First-principles data

[DFT (r2SCAN)] Hf2W3Mn in R-3m: density of electronic states g(E) within roughly 0.2 eV on either side of the Fermi level = 0.491 states/eV per atom
[TM] NiAu3 in I4/mmm: density of electronic states g(E) within roughly 0.2 eV on either side of the Fermi level = 0.565 states/eV per atom, average vF = 5.628 10⁵ m/s
[MS2] tetragonal Hf2Pd3Ag in No. 99: density of electronic states g(E) within roughly 0.2 eV on either side of the Fermi level = 0.377 states/eV per atom
[hybrid DFT (HSE06)] tetragonal ZrRuAuZn in No. 119: density of electronic states g(E) within roughly 0.2 eV on either side of the Fermi level = 0.298 states/eV per atom, average vF = 7.526 10⁵ m/s
[DFT (r2SCAN)] AuAgIn2 in Pm: density of electronic states g(E) within roughly 0.2 eV on either side of the Fermi level = 0.283 states/eV per atom, average vF = 11.33 10⁵ m/s, isotropically averaged Drude plasma energy = 7.523 eV, directionally averaged resistivity–mean free path product = 11.20 10⁻¹⁶ Ω m²
[DFT (PBEsol)] tetragonal AgCuSn4 in No. 123: density of electronic states g(E) within roughly 0.2 eV on either side of the Fermi level = 0.462 states/eV per atom
[HSE06+D3(BJ)] HfTiSe2Te2 in Pm, +0.5% biaxial strain in the (100) plane: density of electronic states g(E) within roughly 0.2 eV on either side of the Fermi level = 0.177 states/eV per atom, E_strain = 0.527 meV per atom, average in-plane stress (tensile positive) = 0.630 GPa
[DFT (r2SCAN)] CoSi in Immm: density of electronic states g(E) within roughly 0.2 eV on either side of the Fermi level = 0.513 states/eV per atom, average vF = 3.120 10⁵ m/s
[r2SCAN+SOC] MnFeAl2 in P4/mmm, +2% biaxial strain in the (100) plane: density of electronic states g(E) within roughly 0.2 eV on either side of the Fermi level = 0.621 states/eV per atom, maximum local spin moment = 2.808 Bohr magnetons, highest atom-resolved orbital moment mL in absolute value = 0.022 Bohr magnetons
[DFT (PBEsol)] orthorhombic TaSi2 in No. 70: density of electronic states g(E) within roughly 0.2 eV on either side of the Fermi level = 0.303 states/eV per atom
[r2SCAN+SOC] orthorhombic TiW in No. 35: density of electronic states g(E) within roughly 0.2 eV on either side of the Fermi level = 1.261 states/eV per atom
[r2SCAN+SOC] tetragonal LaY2Cu in No. 99: density of electronic states g(E) within roughly 0.2 eV on either side of the Fermi level = 1.462 states/eV per atom
[DFT (PBEsol)] orthorhombic AgTaTe3 in No. 63: density of electronic states g(E) within roughly 0.2 eV on either side of the Fermi level = 0.214 states/eV per atom, Hill-averaged shear modulus GH = 30.77 GPa, Young's modulus (Voigt–Reuss–Hill average) = 80.24 GPa, Hill-averaged Poisson ratio = 0.304, polycrystalline longitudinal sound velocity = 3.490 km s⁻¹, polycrystalline shear wave velocity = 1.852 km s⁻¹
[DFT-LDA] tetragonal Mg4PdTl in No. 97: density of electronic states g(E) within roughly 0.2 eV on either side of the Fermi level = 0.362 states/eV per atom
[optB88-vdW] hexagonal Pt in No. 194: density of electronic states g(E) within roughly 0.2 eV on either side of the Fermi level = 1.893 states/eV per atom, average vF = 3.155 10⁵ m/s, energy relative to fcc = 25.40 meV per atom
[DFT (r2SCAN)] orthorhombic Mo4Ir3Pt in No. 42: density of electronic states g(E) within roughly 0.2 eV on either side of the Fermi level = 0.561 states/eV per atom
[DFT (PBEsol)] TiNbMoAl in P4mm, +1.8% shear strain between [001] and [110]: density of electronic states g(E) within roughly 0.2 eV on either side of the Fermi level = 0.490 states/eV per atom, average vF = 2.908 10⁵ m/s, E_strain = 1.332 meV per atom, shear stress σs = 1.448 GPa
[TASK] trigonal Ti2TaNb3 in No. 156, using the Ti2TaW3 cell parameters: density of electronic states g(E) within roughly 0.2 eV on either side of the Fermi level = 1.134 states/eV per atom
[rev-vdW-DF2] delafossite RhPdO2, -3% [11-20] uniaxial strain, lateral dimensions fixed: density of electronic states g(E) within roughly 0.2 eV on either side of the Fermi level = 0.161 states/eV per atom, average vF = 5.417 10⁵ m/s
[DFT-LDA] rhombohedral CoTaO3 in No. 148, using the CoVO3 cell parameters: density of electronic states g(E) within roughly 0.2 eV on either side of the Fermi level = 0.630 states/eV per atom, spin polarization near the Fermi level = -98.64 %, maximum local spin moment = 1.869 Bohr magnetons
[DFT (r2SCAN)] hexagonal YNiSb in No. 194 (remark: doubtful: the k-mesh, or the interpolation on it, may be too coarse): density of electronic states g(E) within roughly 0.2 eV on either side of the Fermi level = 0.396 states/eV per atom
[DFT (r2SCAN)] Sn5Ge2Si3 in R3m: density of electronic states g(E) within roughly 0.2 eV on either side of the Fermi level = 0.125 states/eV per atom
[OFR2] trigonal Ge4SiC3 in No. 156: density of electronic states g(E) within roughly 0.2 eV on either side of the Fermi level = 0.169 states/eV per atom
[DFT (PBEsol)] CaAg3B in P-6m2, on the lattice of CaPt3B: density of electronic states g(E) within roughly 0.2 eV on either side of the Fermi level = 0.399 states/eV per atom, isotropically averaged Drude plasma energy = 5.942 eV, bare in-plane plasma frequency ωp,ab = 4.040 eV, ħω_p,c = 8.559 eV, directionally averaged resistivity–mean free path product = 11.23 10⁻¹⁶ Ω m², basal-plane ρλ = 21.59 10⁻¹⁶ Ω m²